Calculations on indium substituting for tin (site 2 of 2) in Ca9Sn3O2 (space group P-3m1) (1/6 substitution) with PET-OMat-S+D3(BJ) (machine-learned potential) yield a substitution energy of 1.0 eV.